Calculated properties

## wet-etch step in which HF in water breaks the Al-N bond of the AlN cluster model AlF2(H2O)-NHAl(OH)2(H2O), 1 M etchant, 3 more waters treated explicitly, bond from the metal to the incoming group forms first
ωB97M-V/SMD//B3LYP-D4 results
remark: this method missed its lab check; the metal has fewer neighbors than in many solids, so may react far more easily than its film; the metal may hold too few waters; ωB97M-V's barriers on metals are below measured ones; forms with a further bridge, which can be much lower, were left out
ΔG‡ component at 25 °C from the electronic energy in vacuum: 36.2 kJ mol⁻¹
implicit-solvent correction to the activation free energy at 25 °C: 30.3 kJ mol⁻¹
zero-point energy contribution to the Gibbs free energy of activation at 25 °C: -13.5 kJ mol⁻¹
thermal enthalpy part of the Gibbs energy barrier at 25 °C: 3.4 kJ mol⁻¹
ΔG‡ − ΔH‡ at 25 °C (entropic term, −TΔS‡): -9.5 kJ mol⁻¹

## anatase TiO2 co-doped with 1 Ga and 1 P on Ti sites per 16 formula units, most stable configuration found, fully relaxed cell
GGA-PBEsol results
remark: the same calculation in r2SCAN+rVV10 missed its lab check; the rutile cell can't hold a distortion that may lower it; these methods wrongly put other TiO2 phases below rutile
total energy with respect to the rutile phase: -56.7 meV per formula unit

## gas-phase ligand exchange TaH3Cp2 + AlCl3 → TaH3CpCl + AlCpCl2
r2SCAN-D4//ωB97X-D3(BJ) results
remark: not checked against measurements
ΔHTS (298 K, singlet, step 2 of 2, vs. separated reactants): 65.4 kJ mol⁻¹

## hexagonal lanthanum sesquioxide in P-3m1, Ti incorporated on the La sublattice (Ti(La)), spin magnetic moments of 1 and 0 μB in charge states +2 and +1, respectively
HISS results
remark: such values missed their lab check
PL band width W(0 K) for electron capture by the +2 state: 0.48 eV

## reaction Hf(cyclo[CCHCHCHCH])CpCl* → Hf(cyclo[CCHCHCHCH])(Cp)* + Cl* on Hf/N-terminated HfN(100)
RPBE//rev-vdW-DF2 results
remark: this method puts whole depositions too far uphill
reaction energy relative to isolated adsorbed species, without coadsorbate interactions: 0.06 eV

## a 3-atom Al cluster on β-Si3N4(10-10) with 4.5 NH2 and 4.5 NH per nm², lowest form found, unreacted with the surface
r2SCAN+rVV10 results
remark: this method missed its lab check; may include a change of the surface itself; the flat form isn't level
binding energy per atom relative to isolated adatoms (positive = bound): 0.97 eV

## orthorhombic molybdenum hemicarbide in Pbcn, Cr in solid solution, chemical potentials bounded by the elemental phases or spontaneous vacancy formation, competing compounds not considered
RPBE on r2SCAN geometries results
remark: not checked against measurements
Mo-rich equilibrium activation enthalpy of interstitial diffusion, with its most stable site as the zero of energy: 4.72 eV
C-rich equilibrium activation enthalpy of interstitial diffusion, with its most stable site as the zero of energy: 4.99 eV

## the reaction CH3OH* → CH2OH* + H* on Ru(10-15) precovered with 1.2 chd per nm², 1.69 nm² cell, chd: 1,3-cyclohexadiene
r2SCAN+rVV10//rev-vdW-DF2 results
remark: the same calculation in rev-vdW-DF2 missed its lab check on clean surfaces' barriers
transition-state energy relative to the adsorbed reactant: 0.45 eV
Ea of the reverse step, with the products adsorbed apart as the reference: 0.82 eV

## 2H-moly disulfide, vacancy–H complex (Vac(Mo)–H(i)), 2H polytype, at the measured lattice, charge -3, Cs symmetry, local vibrational mode: the 3rd highest of 3, a bend or wag of H across its bond to S
RPBE results
remark: the structure may be metastable in r2SCAN
harmonic vibrational frequency: 637 cm^-1

## hydroxylated monoclinic ZrO2(-111), with 4.5 bridging OH per nm², Cl atom (bonded to Ti, and to Zr of the surface; one of 2 alike) of intact adsorbed TiCl4, coverage 0.75 per nm²
PBEsol ΔSCF on r2SCAN+rVV10 geometries results
remark: not checked against measurements; a bond of the surface opens
Cl 2p3/2 BE shift (reference: Cl attached to Ti in TiCl4 vapor): -2.68 eV

## the gas-phase ligand exchange MoO2I2 + SiCl4 → MoO2ClI + SiCl3I
transition-state theory with Eckart tunneling on r2SCAN-D4//ωB97X-D3(BJ) results
remark: not checked against measurements
log10 of the high-pressure-limit rate constant (cm³ molecule⁻¹ s⁻¹) at 100 °C: -34.2
log10 of the high-pressure-limit rate constant (cm³ molecule⁻¹ s⁻¹) at 200 °C: -30.2
log10 of the high-pressure-limit rate constant (cm³ molecule⁻¹ s⁻¹) at 300 °C: -27.5
log10 of the high-pressure-limit rate constant (cm³ molecule⁻¹ s⁻¹) at 400 °C: -25.6

## tetragonal (P42/nmc) HfO2 with Sc on 6.25% of the cation sites and Mo on 3.12% of the cation sites, stress-free, one quasi-random Hf29Sc2MoO64 cell
r2SCAN+rVV10 results
theoretical density: 10.060 g/cc
effective polar phonon frequency ω_eff: 175 cm^-1

## surface reaction H2O2_ads → OOH_ads + H_ads on Ir(111) with 7.8 × 10¹⁴ cm⁻² of preadsorbed Cl, simulation cell of 1.03 nm² in the surface plane
rev-vdW-DF2 results
remark: this method missed its lab check on clean surfaces' barriers; the layer rearranges into a higher form than its reference, and a lower one may exist; the search may have missed a lower arrangement of the layer; a reactant or product has no intact minimum
transition-state energy relative to the adsorbed reactant: 0.98 eV
TS energy vs. gas-phase reactant: 0.38 eV
transition-state destabilization relative to the clean surface, both energies referenced to the gas (positive = less stable): 0.48 eV

## amorphous In-Zn-O with In:Zn = 1:2, Zn atom (bonded to 5 O; to 6 O without the defect; 2.36 Å from the defect) at an O vacancy holding one H (charge +1; as H on metal; the missing O was bonded to 4 Zn; nearest metals Zn at 1.8 Å, Zn at 1.8 Å, Zn at 2.0 Å, Zn at 2.4 Å and Zn at 3.1 Å)
HSE06 on r2SCAN geometries results
remark: such values missed their lab check; a learned potential made the glass
⁶⁷Zn quadrupolar coupling constant C_Q: -24.6 MHz

## dissociation of adsorbed CHCC into CCC* and H* on Si-terminated Mo5Si3(110)
rev-vdW-DF2 results
remark: not checked against measurements
reaction energy relative to isolated adsorbed species, without coadsorbate interactions: -0.10 eV

## hydroxylated bixbyite In2O3(111), with 3.4 bridging OH per nm², reaction O-H* + Sn(OMe)4 → O-Sn(OMe)3* + MeOH (first ligand exchange), 1.78 nm² cell
ωB97M-V//r2SCAN+rVV10 results
remark: not checked against measurements
adsorption energy of the reactant before it reacts (negative values mean binding): -3.60 eV
E(separated products) − E(separated reactants): -1.78 eV
reaction energy from separated reactants to separated products, best site found: -1.86 eV
reaction energy ΔE, separated reactants → adsorbed products (before desorption): -2.55 eV
desorption energy E_des (gaseous product): 0.77 eV

## amorphous Ga-Zn-O with Ga:Zn = 1:1, Zn atom (bonded to 4 O; 2.98 Å from the defect) at interstitial H (charge -1; as H on metal; nearest metals Ga at 1.6 Å, Zn at 2.1 Å, Ga at 2.9 Å, Zn at 3.0 Å and Zn at 3.3 Å)
HSE06 on r2SCAN geometries results
remark: such values missed their lab check; a learned potential made the glass; usually not the lowest form at this charge
⁶⁷Zn quadrupolar coupling constant C_Q: 16.8 MHz

## AlN in the flat-layer P6_3/mmc-type hexagonal structure (planarity imposed), with Mg on 25% and Ta on 12.5% of cation sites, in-plane lattice fixed to that of wurtzite (0001) at -3% biaxial strain, one Al30Mg12Ta6N48 special quasirandom structure
r2SCAN+rVV10 results
mean net Bader charge of Al: 2.52 e
mean net Bader charge of Ta: 2.51 e
mean net Bader charge of Mg: 1.69 e
mean net Bader charge of N: -2.31 e

## Zn/Sn co-substituted wurtzite GaN with cation-site fractions of 25% Zn and 25% Sn, zero stress, single Ga24Zn12Sn12N48 SQS, lowest-energy unconstrained switching path found, 48 f.u. reversed
r²SCAN results
remark: not checked against measurements
switching barrier Eb: 98.7 meV per formula unit

## wurtzite AlN in P63mc, B on Al's site next to Sc on Al's site, charge +1, spin 1/2, about Cs symmetry
HSE06 results
total spin population on the Al atoms: 0.01 electrons
total spin population on the B atoms: 0.00 electrons
total spin population on the N atoms: 0.99 electrons
total spin population on the Sc atoms: 0.00 electrons

## Cl-terminated m-HfO2(-111) (9.2 Cl nm⁻²), reaction Hf(OiPr)3* + Cl* → Hf vacancy + HfCl(OiPr)3(g) at a top Hf atom (originally bonded to 4 O and 3 Cl), lateral cell area of 1.31 nm²
r2SCAN+rVV10 results
remark: not checked against measurements; includes the strain of a crowded layer; may include a rearrangement of the surface
desorption energy (E_des) of the etch product: 2.55 eV

## H_i near the Al2SiO5/GaN(0001) interface, z = 2.8 Å into the a-Al2SiO5 from interface 2, GaN N face (000-1) against amorphous Al2SiO5, coordination 1 O (q = +1) and 1 Al (q = -1)
HSE06 results
remark: one site in one model; a metastable level; not converged with the cell's size; this method missed its lab check; includes rebonding
ΔQ between the relaxed geometries of charge states 0 and -1: 13.9 amu^½ Å

## reactant complex of the gas-phase abstraction Rh(Me-amd)(CO)2 + Cl → Rh(CH3NC(CH2)NCH3)(CO)2 + HCl, doublet; Me-amd: N,N'-dimethylacetamidinate
r2SCAN-D4//ωB97X-D3(BJ) results
remark: not checked against measurements
enthalpy relative to the separated reactants at 298 K: -187.0 kJ mol⁻¹

## O interstitial near the Al2O3/4H-SiC(0001) interface, 0.4 Å into the amorphous Al2O3 from interface 2, the C face, (000-1), of 4H-SiC against Al2O3, bonded to 1 C + 2 Si at charge +2, bonded to 1 Al + 1 C at charge -2, Fermi level at the VBM of 4H-SiC, against O2 molecules
HISS results
remark: one site in one model; its depth differs with its charge; not checked against measurements
ΔEf, charge state +2: -3.20 eV

## ligand exchange Sc(N(CH3)2)3 + Si2H6 → ScH(N(CH3)2)2 + CH3N(CH3)SiH2SiH3 in the gas phase
transition-state theory with Eckart tunneling on ωB97M-V//ωB97X-D3(BJ) results
remark: not checked against measurements; overstated, as the saddle lies below the reactants
log10(k∞/k_coll) at 100 °C: -6.3
log10(k∞/k_coll) at 200 °C: -4.6
log10(k∞/k_coll) at 300 °C: -4.0
log10(k∞/k_coll) at 400 °C: -4.0

## organosilicate glass (SiCOH) with CH2 as a quarter of its bridges (modelled as Si32C16O48H32), reaction Si-C + H2S → Si-SH + H-C of one molecule with one Si-C bond, at one 1.84 Å bond picked as typical, with the attacked Si bonded to 3 O and 1 C, and the leaving C to 2 H and 2 Si at angles of 110°, 110° and 110° to the bond
PBE0-D3(BJ) on r2SCAN+rVV10 geometries results
remark: not checked against measurements; the glass is a bond-switching model
ΔE(free molecule + empty glass → pre-reaction complex): -0.52 eV

## a-SiC:H with 42 at.% H (modeled as Si40C44H60), reaction Si-H + H2S → Si-SH + H2 of one molecule with one Si-H bond, at one 1.49 Å bond picked as typical, with the attacked Si bonded to 2 H and 2 C, and the leaving H to 1 Si, with the molecule beside it, before it reacts
r2SCAN+rVV10 results
remark: the glass is a bond-switching model
QTAIM charge of the attacked Si center: 2.70 e
Bader effective charge of the departing H atom: -0.68 e
Bader charge of the sulfur from the molecule: 0.10 e
Bader effective charge of the H atom that undergoes transfer: -0.03 e

## cubic nickel disilicide in Fm-3m, Cd in solid solution, chemical potentials bounded by the elemental phases or spontaneous vacancy formation, competing compounds not considered
RPBE on r2SCAN geometries results
remark: not checked against measurements
Ni-rich equilibrium activation enthalpy of interstitial diffusion, with its most stable site as the zero of energy: 5.67 eV
Si-rich equilibrium activation enthalpy of interstitial diffusion, with its most stable site as the zero of energy: 5.20 eV

## product complex of the gas-phase protolysis RhCp(CO)2 + CH3CH2OH → Rh(CH3CH2O)(CO)2 + CpH, singlet state
ωB97X-D3(BJ) results
H–C distance (bond formed in the reaction): 1.10 Å
Mayer bond order for the hydrogen–carbon bond established in the course of the reaction: 0.92

## C interstitial near the polar-face interfaces of SiO2 on 4H-SiC, model 3, 5.4 Å into 4H-SiC from interface 2, C face (000-1) of 4H-SiC against SiO2, bonded to 1 C + 2 Si at charge +2 and to 4 Si at charge -2
HSE06 results
remark: one site in one model; this method missed its lab check
thermodynamic charge-state transition energy (+2/+1) measured from the valence band top of 4H-SiC: 0.78 eV
EC − E(+2/+1) for 4H-SiC: 2.36 eV
ε(+2/+1) − E_VBM, a-SiO2: 3.49 eV
trap level (+2/+1) below EC of a-SiO2: 3.98 eV
thermodynamic charge-state transition energy (+1/0) measured from the valence band top of 4H-SiC: 1.53 eV
EC − E(+1/0) for 4H-SiC: 1.61 eV

## Σ9(221)[1-10] STGB in CsCl-type NiAl with Ti substituted for Ni, GB solute coverage = 1.35 atoms nm⁻²
PBEsol + Landauer transport results
remark: the same calculation in r2SCAN missed its lab check on pure metals' clean boundaries; a lower structure may exist; may not be converged
RA_doped − RA_clean: 0.030 fΩ m²
specific resistance: 1.09 fΩ m²
average reflection probability R: 53.7 %
Landauer conductance per unit cross-sectional area: 0.4926 ×10¹⁵ S/m²

## gaseous CuCl(py), name: chloro(pyridine)copper
G0W0@ωB97X-D3(BJ)//ωB97X-D3(BJ) results
remark: not checked against measurements
EB of occupied level 13 (numbered from the HOMO, degenerate levels grouped): 16.2 eV
EB of occupied level 14 (numbered from the HOMO, degenerate levels grouped): 17.4 eV
EB of occupied level 15 (numbered from the HOMO, degenerate levels grouped): 17.5 eV
EB of occupied level 16 (numbered from the HOMO, degenerate levels grouped): 19.1 eV
EB of occupied level 17 (numbered from the HOMO, degenerate levels grouped): 21.8 eV
EB of occupied level 18 (numbered from the HOMO, degenerate levels grouped): 22.2 eV